First-principles data

Q: What does DFT-LDA give for polar orthorhombic (Pca21) ZrO2 with Zn on 3.12% of the cation sites and compensating vacancies on 1.56% of the O sites ((001) film at -2% biaxial strain, one quasi-random Zr31ZnO63 cell, uniform polarization reversal with oxygen crossing the cation planes, through Pbcm) (remark: not checked against measurements)?
A: The energy of the reversed state relative to the start, with the dopants left in place is 0.0 meV per formula unit and the spontaneous polarization (half the charge switched along c) is 65.1 μC/cm².

Task: estimate the PBEsol + Kubo-Greenwood result for randomly placed Cu atoms on Ni sites in NiSi (Pnma) (6.2 per 100 lattice sites, or 12% of the Ni sites, atoms at rest, averaged over directions) (remark: the extrapolation to zero broadening is over 20% unsure).
Answer: residual resistivity 8.8 μΩ cm and residual resistivity per defect concentration 1.4 μΩ cm per % of sites

Task: estimate the HSE06 hybrid DFT result for V_In close to the interface of Al2O3 and In-terminated InP(001) (0.2 Å into the InP from interface 1, the upper cation-terminated (001) face of InP against Al2O3, at a site bonded to 3 O + 2 P) (remark: one site in one model; the defect moves or rebonds away from this site; includes a wider rearrangement of the stack; not converged with the cell's size; this method missed its lab check).
Answer: effective correlation energy U (charge 0) -2.26 eV

Task: estimate the LAK on r2SCAN geometries result for an H atom (neighbours Ga at 1.62 Å (which has 5 O), In at 1.81 Å (4 O); nearest O at 2.25 and 2.32 Å) at an O vacancy with one H 3.5 Å away (charge -1; as H on metal; the missing O was bonded to 3 In and 1 Ga; the metals nearest to the vacant site are In at 1.6 Å, In at 1.8 Å, In at 2.2 Å, Zn at 3.5 Å and Ga at 3.6 Å) in amorphous InGaZnO4 (remark: such values missed their lab check, which had only other elements; a learned potential made the glass; metals trap two of the electrons, and in HSE06 such forms are almost never as stable as charge +1).
Answer: quadrupole coupling C_Q of ²H 0.105 MHz and field-gradient asymmetry η 0.15

Q: What does binary-encounter-Bethe (BEB) theory on G0W0 levels//ωB97X-D3(BJ) give for gaseous AlH2(SMe) (name: dihydrido(methanethiolato)aluminium) (remark: not checked against measurements)?
A: The electron-impact ionization rate coefficient (Maxwellian electrons, kT = 2 eV) is 4e-16 m³/s, the electron-impact ionization rate coefficient (Maxwellian electrons, kT = 3 eV) is 3.1e-15 m³/s, the electron-impact ionization rate coefficient (Maxwellian electrons, kT = 5 eV) is 1.9e-14 m³/s and the electron-impact ionization rate coefficient (Maxwellian electrons, kT = 10 eV) is 9.1e-14 m³/s.

Task: estimate the PBEsol (partly with r2SCAN force constants) + T-matrix and Boltzmann transport result for Fe in an interstitial position (Fe_i) in β-Ga2O3 (charge +3, 5 unpaired electrons, no free-carrier scattering, 1e20 defects/cm³, averaged over directions) (remark: the same calculation in r2SCAN missed its lab check on dopants that give free carriers; the defect's scattering is probably a little low; leaves out scattering by the defect's spin or reorientation; rough, as a distortion around the defect is nearly unstable).
Answer: lattice thermal conductivity at 200 K 15.2 W/(m K), lattice thermal conductivity at 400 K 8.61 W/(m K) and lattice thermal conductivity at 600 K 6.20 W/(m K)

Task: estimate the r2SCAN+rVV10 result for CoCp(CO)2 adsorbed on bare Ti(0001) (coverage 0.84 per nm², intact) (remark: partly dissociated, with a bond stretched by over 18%; may include a change of the slab's magnetic state; the slab's magnetism is unchecked; the slab's magnetism is probably much exaggerated).
Answer: work function change on adsorption -0.32 eV and magnitude of the adsorbate's Hirshfeld spin moment 1.79 μB

Task: estimate the r2SCAN meta-GGA result for an O atom (bonded to 2 In and 1 Ga; 3.95 Å from the defect) at interstitial H (charge +1; as a hydroxyl; nearest metals Ga at 2.5 Å, Ga at 2.7 Å, Ga at 2.7 Å, In at 2.7 Å and Ga at 3.3 Å) in amorphous oxide of In and Ga in the atomic ratio 1:2 (remark: not checked against measurements; a learned potential made the glass; without the cell's charged background, about 0.2 eV higher per unit of positive charge; with the core hole its sign may differ).
Answer: initial-state O 1s binding-energy shift (relative to its element's mean in the defect-free film) -0.54 eV and initial-state O 1s binding-energy shift (relative to the same atom without the defect) 0.04 eV

Task: estimate the RPBE//rev-vdW-DF2 result for the reaction CH2C(O)CHC(CH2)O* → CH2C(O)CHC(CH)O* + H* on Ir(100).
Answer: activation barrier from the adsorbed reactant 0.60 eV

Task: estimate the GGA-PBEsol result for Ta migration by the interstitial mechanism in cubic BAs (F-43m) (path: the lowest for long-range travel, charge +1) (remark: not checked against measurements).
Answer: migration barrier 2.98 eV, migration volume (positive if pressure raises the barrier) 2.3 Å³, slope of the migration barrier with tensile biaxial strain in the (001) plane (minimum over orientations) -118 meV/%, slope of the migration barrier with tensile biaxial strain in the (001) plane (maximum over orientations) 116 meV/%, slope of the migration barrier with tensile strain under uniaxial stress along [110] (minimum over orientations) -123 meV/% and slope of the migration barrier with tensile strain under uniaxial stress along [110] (maximum over orientations) 80 meV/%

Task: estimate the r2SCAN+rVV10 result for the reaction PCl3(g) → PCl2* + Cl* (dissociative adsorption; PCl2 goes to the Ge adatom and Cl to the Ge rest atom) at an adatom and the nearest rest atom (bare Ge and bare Ge) on clean Ge(111)-2×2 with adatoms (1.66 nm² cell).
Answer: P-Ge distance at the transition state (a bond that the reaction forms) 2.56 Å, Cl-Ge distance at the transition state (a bond that the reaction forms) 2.64 Å, P-Cl distance at the transition state (a bond that the reaction breaks) 2.25 Å and lower bound on the transition state's imaginary frequency 164 cm-1

Q: What does RPBE on rescaled r2SCAN geometries give for B trapped at a vacancy of N in MoN (Pnma) (remark: not checked against measurements)?
A: The log10 of the vacancies per host atom needed to trap half of the B (100 °C) is -54.2, the log10 of the vacancies per host atom needed to trap half of the B (400 °C) is -30.0 and the log10 of the vacancies per host atom needed to trap half of the B (800 °C) is -18.8.

Q: What does ωB97X-D3(BJ) give for an intermediate of the gas-phase protolysis Ru(CH2CHCH2)2(cod) + HCl → Ru(CH2CHCH2)(cod)Cl + CH3CHCH2 (singlet, whose only reacting bonds are the old Ru-C and the new H-C; cod: 1,5-cyclooctadiene)?
A: The Ru-C distance (bond that the reaction breaks) is 2.16 Å, the Ru-C Mayer bond order (bond that the reaction breaks) is 1.45, the H-Cl distance (bond that the reaction breaks) is 2.18 Å, the H-Cl Mayer bond order (bond that the reaction breaks) is 0.25, the Ru-Cl distance (bond that the reaction forms) is 3.82 Å and the Ru-Cl Mayer bond order (bond that the reaction forms) is 0.06.

Task: estimate the HSE06 hybrid DFT result for the Na-B pair (Na_Mg–B_Mg) in Mg1 O1 (in its lowest form at each charge) (remark: not checked against measurements).
Answer: transition level above valence band (+1/0) 0.31 eV, pressure coefficient of the transition level's height above the valence band (+1/0) -15 meV/GPa and pressure coefficient of the transition level's depth below the conduction band (+1/0) 80 meV/GPa

Q: What does optB86b-vdW on r2SCAN geometries give for vanadium diffusion by exchange with a vacancy in Si2 Ta1 (P6222) (on Ta's site, paired with a vacancy of Ta) (remark: not checked against measurements; an upper bound; activation energies built on it missed their lab check)?
A: The migration barrier (in all three dimensions) is 5.41 eV and the top of the highest hop in which the guest moves (above the lowest guest-vacancy pair) is 5.09 eV.

Q: What does RPBE on rescaled rev-vdW-DF2 geometries give for subsurface interstitial C under the Ru(10-11) surface (1.5 C atoms/nm², most stable site 2.15 to 4.3 Å deep) (remark: the same calculation in rev-vdW-DF2 missed its lab check on pure metals)?
A: The absorption energy (C taken from gaseous CH4 minus 2 H2, negative if exothermic) is 2.85 eV and the energy relative to C on the surface is 1.99 eV.